First-principles data

Ca3SnF2 (No. 63), Ag atom occupying a Ca lattice site (4-fold site), sublattice concentration 1/12; HSE06; computed widest DOS gap near the Fermi level E_F: 1.093 eV; computed highest occupied to lowest unoccupied eigenvalue gap: 0.000 eV
Ti4PtZn, (101) slab, film thickness ~9 Å; PBEsol; lattice parameter a: 3.095 Å; length of lattice vector b: 10.25 Å; mean nearest-neighbor separation: 2.651 Å; thickness d from the bottommost to the topmost atom: 7.590 Å
ramsdellite TiO2 (No. 62), Se atom occupying an O lattice site (site 1 of 2), sublattice concentration 1/16; MACE-MPA-0 (machine-learned potential); substitutional energy: 4.65 eV
Ti5Zn2Ga5 (No. 12); PBEsol; density of states N(E) averaged over approximately E_F ± 0.4 eV: 0.612 states/eV per atom; G_H: 75.92 GPa; Young's modulus E in the Hill approximation: 188.8 GPa; Poisson's ratio ν_H in the Hill approximation: 0.244
Ga3AlAs4 (No. 42); PET-OMat-S (machine-learned potential); cell volume per atom: 23.8 Å^3/atom
Sc2Pt8As (No. 123), P atom occupying an As lattice site, sublattice concentration 1/4; HSE06; density of states N(E) averaged over approximately E_F ± 0.4 eV: 0.297 states/eV per atom
HfNi4Al3 (No. 123), neutral Hf vacancy, 32-atom cell, chemical potentials of the pure elements; HSE06 (remark: doubtful: it includes the strain energy of another functional's geometry); formation energy: 2.88 eV
Mg2PdSn2 (I41/amd); N12; cell volume per atom: 21.0 Å^3/atom
La4BiAs2Se (No. 10), Mn atom occupying a Bi lattice site, sublattice concentration 1/4; PBEsol; substitutional energy: 4.38 eV
Mo3RuC2N2 (No. 164), Mn atom occupying a Mo lattice site (next to 3 C and 3 N), sublattice concentration 1/12; r²SCAN; density of states N(E) averaged over approximately E_F ± 0.4 eV: 0.533 states/eV per atom
Y4ScSb5 (I4/m), (100) surface, 14.4 Å film; HSE06; density of states N(E) averaged over approximately E_F ± 0.2 eV: 0.084 states/eV per atom
ScTaO4 (Pnc2); PBEsol; cell volume per atom: 11.6 Å^3/atom
SrRh2As2 (No. 14); PBEsol; cell volume per atom: 19.5 Å^3/atom
Cs2K2Mg4SbAs3 (I4mm); mBJ; hole eff. mass (directional harmonic avg.): 0.747 m_0
MgRuIn2 (110) surface (No. 63), thickness t = 9.7 Å; HSE06; vacuum work function: 3.62 eV
TiNb2Ru6Al3 (No. 139), neutral Ru vacancy (next to 4 Al, 2 Nb and 2 Ti), 24-atom cell, chemical potentials of the pure elements; GAM (remark: doubtful: it includes the strain energy of another functional's geometry); formation energy: 3.70 eV
Ba2SrCaSe4 (P2/m), As substituting for Se (next to 3 Ba, 2 Ca and 1 Sr), 1 in 24; r2SCAN+D3(BJ)-ATM (remark: doubtful: it includes the strain energy of another functional's geometry); substitutional energy: 3.06 eV
Y4C5 (No. 55), P atom occupying a C lattice site (site 1 of 3), sublattice concentration 1/20; HSE06 (remark: doubtful: it includes the strain energy of another functional's geometry); substitutional energy: -2.01 eV
Cs5CuSb2 (No. 166); PBEsol; cell volume per atom: 42.3 Å^3/atom
LiBa2CuP2 (11-20) surface (No. 187), thickness t = 8.6 Å; WC; E_vac − E_VBM: 2.46 eV
Sn2Ge6Se7Te (No. 6), neutral Ge vacancy (site 6 of 6), supercell of 32 atoms; r2SCAN+rVV10; avg. 1NN radial relaxation around the defect (+ outward, − inward): 0.167 Å; maximum host-atom displacement: 0.871 Å
Ti2Co2Ni2GaAl (No. 115), neutral Co antisite on the Ti site (site 2 of 2), 32-atom cell, chemical potentials of the pure elements; PET-OMat-S (machine-learned potential); formation energy: 1.58 eV
Rb2CoO3 (Cmce), (110) surface, 7.8 Å film; HSE06 (remark: not the ground state); total magnetic moment per atom: 0.50 Bohr magnetons per atom
CsGaBiH (11-20) surface (No. 156), thickness t = 9.1 Å; HSE06; conduction band minimum below the vacuum level: 2.32 eV
RhTeBr (No. 11), two-dimensional (2D) nanosheet, 2-layer stack; EV93; computed energy gap: 0.52 eV
InGaNAs (No. 26); PET-OMAD-S (machine-learned potential); G_H: 40.07 GPa; Young's modulus E in the Hill approximation: 105.1 GPa; Poisson's ratio ν_H in the Hill approximation: 0.311; empirical-model Hv: 6.051 GPa; polycrystalline longitudinal sound velocity: 4.892 km s⁻¹; isotropic aggregate V_S: 2.563 km s⁻¹
cubic MgO2, Br atom occupying an O lattice site, sublattice concentration 1/32; rSCAN (remark: doubtful: it includes the strain energy of another functional's geometry); substitutional energy: 3.96 eV
Ti2TaNbC4 (No. 139); LDA; density of states N(E) averaged over approximately E_F ± 0.4 eV: 0.308 states/eV per atom
Rb2RhCo2S4 (No. 69), Ir atom occupying a Co lattice site, sublattice concentration 1/8; evGW0@r2SCAN; computed widest DOS gap near the Fermi level E_F: 0.787 eV; computed highest occupied to lowest unoccupied eigenvalue gap: 0.787 eV
MgZn5B2N6 (No. 139); PBEsol; reflectivity R(λ = 589 nm): 19.00 %; refractive index at 589 nm: 2.538; imaginary refractive index (589 nm): 0.128; refractive index at 193 nm: 2.478; imaginary refractive index (193 nm): 1.516
Sc6AlN7 (No. 139), Zr atom occupying a Sc lattice site (site 1 of 3), x_Zr = 8.33%; HSE06; computed highest occupied to lowest unoccupied eigenvalue gap: 0.000 eV
MgCuP (No. 194), Ga atom occupying a Mg lattice site, sublattice concentration 1/24; PBEsol; density of states N(E) averaged over approximately E_F ± 0.4 eV: 0.113 states/eV per atom